ωB97M-V/SMD//B3LYP-D4 with 12 explicit outer waters gives the aqueous half-reaction [Cu(NH3)(H2O)5]³⁺ + e⁻ ⇌ [Cu(NH3)(H2O)4]²⁺ + H2O (remark: the method's mean absolute error on like measurements is 0.19 V; a structure keeps a stray imaginary mode) a standard reduction potential vs SHE of 2.84 V.

PBE0-D3(BJ)/SMD//B3LYP-D4 with 12 explicit outer waters predicts that the aqueous half-reaction [As(HPO4)(OH)4]⁻ + 2 e⁻ ⇌ [AsO(PO4)(OH)]³⁻ + 2 H2O (ligand, in any protonation state: phosphate) (remark: the method's mean absolute error on like measurements is 0.19 V) has a standard reduction potential vs SHE of 0.18 V.